| Crystal | Space group | System | Theory | Remark | Result |
|---|---|---|---|---|---|
| TaAs | I41md | free-standing 0.44 nm diameter [100] nanowire, 3 atoms per repeat, as TaAs2 | r2SCAN | not checked against measurements; the relaxation wasn't fully converged; magnetic here, unlike the bulk, perhaps spuriously | excess energy over the bulk crystal (0 K, surplus atoms referred to grey As) 1.480 eV/atom; excess energy per nominal surface area (0 K, surplus atoms referred to grey As) 1.50 J/m² |
| Al | Fm-3m | free-standing 0.92 nm thick (111) film, 4 atomic layers | RPBE on rescaled r²SCAN geometries | not checked against measurements | excess energy over the bulk crystal (0 K) 0.173 eV/atom; excess energy per nominal surface area (0 K) 0.77 J/m² |
| Pt | Fm3̄m, cubic | freestanding 1.36 nm (111) film, 6 ML thick | PBEsol | not checked against measurements | excess energy over the bulk crystal (0 K) 0.253 eV/atom; excess energy per nominal surface area (0 K) 1.83 J/m² |
| tungsten silicide WSi₂ | I4/mmm, tetragonal | free-standing [001] NW (diameter 0.63 nm), wire stoichiometry W₆Si₁₂, 18 atoms in the 1D unit cell | PBEsol on rescaled r²SCAN geometries | not checked against measurements | excess energy over the bulk crystal (0 K) 1.403 eV/atom; excess energy per nominal surface area (0 K) 2.63 J/m² |
| Ir | Fm3̄m, cubic | freestanding 4 nm (111) film, 18 ML thick | RPBE on rescaled r²SCAN geometries | not checked against measurements | excess energy over the bulk crystal (0 K) 0.095 eV/atom; excess energy per nominal surface area (0 K) 2.09 J/m² |
| intermetallic CuAl₂ | I4/mcm, tetragonal | free-standing [001] NW (diameter 0.65 nm), wire stoichiometry Al₇Cu₄, 11 atoms in the 1D unit cell | r2SCAN | not checked against measurements; partly reconstructed from the ideal cut | excess energy over the bulk crystal (0 K, surplus atoms referred to Cu metal) 0.814 eV/atom; excess energy per nominal surface area (0 K, surplus atoms referred to Cu metal) 1.47 J/m² |
| RhAl | Pm-3m | free-standing 3.01 nm thick (111) film, 35 atomic layers, both faces Al-terminated | RPBE on rescaled r²SCAN geometries | not checked against measurements | excess energy over the bulk crystal (0 K, surplus atoms referred to Al metal) 0.074 eV/atom; excess energy per nominal surface area (0 K, surplus atoms referred to Al metal) 1.32 J/m² |
| tungsten carbide WC | P6̄m2, hexagonal | freestanding 0.51 nm (101̄0) film, 4 atomic planes, top and bottom surfaces differ, upper one terminated by C | RPBE on rescaled r²SCAN geometries | not checked against measurements | excess energy over the bulk crystal (0 K) 0.905 eV/atom; excess energy per nominal surface area (0 K) 3.46 J/m² |
| rhodium silicide RhSi | P2₁3, cubic | free-standing [110] NW (diameter 1.16 nm), wire stoichiometry Rh₂₇Si₂₇, 54 atoms in the 1D unit cell | RPBE on rescaled r²SCAN geometries | not checked against measurements | excess energy over the bulk crystal (0 K) 0.465 eV/atom; excess energy per nominal surface area (0 K) 1.64 J/m² |
| intermetallic Al₃Sc | Pm3̄m, cubic | free-standing [111] NW (diameter 1.68 nm), wire stoichiometry Al₆₉Sc₂₃, 92 atoms in the 1D unit cell | r2SCAN | not checked against measurements | excess energy over the bulk crystal (0 K) 0.413 eV/atom; excess energy per nominal surface area (0 K) 1.63 J/m² |
| tantalum nitride TaN | P6̄m2, hexagonal | freestanding 1.01 nm (0001) film, atomic layers: 7, termination: Ta on both faces | RPBE on rescaled r²SCAN geometries | not checked against measurements | excess energy over the bulk crystal (0 K, surplus atoms referred to Ta metal) 0.401 eV/atom; excess energy per nominal surface area (0 K, surplus atoms referred to Ta metal) 2.96 J/m² |
| Au | Fm3̄m, cubic | free-standing [110] NW (diameter 0.73 nm), 7 atoms/cell | r2SCAN | not checked against measurements | excess energy over the bulk crystal (0 K) 0.703 eV/atom; excess energy per nominal surface area (0 K) 1.17 J/m² |
| iridium silicide IrSi | Pnma, orthorhombic | free-standing [010] NW (diameter 0.47 nm), wire stoichiometry Ir₂Si₂, 4 atoms in the 1D unit cell | RPBE on rescaled r²SCAN geometries | not checked against measurements | excess energy over the bulk crystal (0 K) 1.405 eV/atom; excess energy per nominal surface area (0 K) 1.83 J/m² |
| intermetallic NiAl | Pm3̄m, cubic | freestanding 0.74 nm (111) film, atomic layers: 9, termination: Al on both faces | PBEsol on rescaled r²SCAN geometries | not checked against measurements | excess energy over the bulk crystal (0 K, surplus atoms referred to Al metal) 0.333 eV/atom; excess energy per nominal surface area (0 K, surplus atoms referred to Al metal) 1.69 J/m² |
| intermetallic PtAl | P2₁3, cubic | free-standing [100] NW (diameter 0.48 nm), wire stoichiometry Al₃Pt₃, 6 atoms in the 1D unit cell | r2SCAN | not checked against measurements; partly reconstructed from the ideal cut | excess energy over the bulk crystal (0 K) 1.424 eV/atom; excess energy per nominal surface area (0 K) 1.87 J/m² |
| W | Im3̄m, cubic | free-standing [111] NW (diameter 0.94 nm), 12 atoms/cell | r2SCAN | not checked against measurements | excess energy over the bulk crystal (0 K) 1.621 eV/atom; excess energy per nominal surface area (0 K) 3.83 J/m² |
| molybdenum phosphide MoP | P6̄m2, hexagonal | freestanding 0.8 nm (0001) film, atomic layers: 5, termination: Mo on both faces | RPBE on rescaled r²SCAN geometries | not checked against measurements | excess energy over the bulk crystal (0 K, surplus atoms referred to Mo metal) 0.691 eV/atom; excess energy per nominal surface area (0 K, surplus atoms referred to Mo metal) 3.02 J/m² |
| Cu | Fm-3m | free-standing 1.39 nm thick (110) film, 11 atomic layers | RPBE on rescaled r²SCAN geometries | not checked against measurements | excess energy over the bulk crystal (0 K) 0.140 eV/atom; excess energy per nominal surface area (0 K) 1.29 J/m² |
| nickel silicide NiSi | Pnma, orthorhombic | free-standing [010] NW (diameter 1.65 nm), wire stoichiometry Ni₃₀Si₃₀, 60 atoms in the 1D unit cell | PBEsol on rescaled r²SCAN geometries | not checked against measurements; partly reconstructed from the ideal cut | excess energy over the bulk crystal (0 K) 0.412 eV/atom; excess energy per nominal surface area (0 K) 2.30 J/m² |
| Pd2Si | P-62m | free-standing 0.56 nm diameter [0001] nanowire, 6 atoms per repeat, as Pd4Si2 | r2SCAN | not checked against measurements; partly reconstructed from the ideal cut | excess energy over the bulk crystal (0 K) 1.086 eV/atom; excess energy per nominal surface area (0 K) 1.71 J/m² |
| intermetallic IrAl | Pm3̄m, cubic | freestanding 1.12 nm (111) film, atomic layers: 13, termination: Al on both faces | RPBE on rescaled r²SCAN geometries | not checked against measurements | excess energy over the bulk crystal (0 K, surplus atoms referred to Al metal) 0.186 eV/atom; excess energy per nominal surface area (0 K, surplus atoms referred to Al metal) 1.21 J/m² |
| Mo | Im3̄m, cubic | free-standing [111] NW (diameter 2.11 nm), 61 atoms/cell | PBEsol on rescaled r²SCAN geometries | not checked against measurements | excess energy over the bulk crystal (0 K) 0.601 eV/atom; excess energy per nominal surface area (0 K) 3.29 J/m² |
| Ag | Fm3̄m, cubic | freestanding 1.85 nm (100) film, 9 ML thick | PBEsol on rescaled r²SCAN geometries | not checked against measurements | excess energy over the bulk crystal (0 K) 0.126 eV/atom; excess energy per nominal surface area (0 K) 1.10 J/m² |
| intermetallic Al₃Ti | I4/mmm, tetragonal | freestanding 0.23 nm (112) film, D022 structure, 1 atomic layer | PBEsol on rescaled r²SCAN geometries | not checked against measurements | excess energy over the bulk crystal (0 K) 1.444 eV/atom; excess energy per nominal surface area (0 K) 1.70 J/m² |